First-principles data

- Br4GaHg in P-1, triclinic: GW (G0W0 from r2SCAN) theoretical band gap 4.2 eV
- Bi2CdSn in Fm-3m, cubic: PBEsol+D3 density of states within about 0.2 eV of the Fermi level 0.589 states/eV per atom, mean Fermi velocity 8.495 10⁵ m/s
- PbZn4S4Te in Imm2: GGA-PBEsol volume 23 Å³/atom
- AmOCl in P4/nmm, +1.5% uniaxial strain along [110]: r²SCAN net magnetic moment 2.0 μB/atom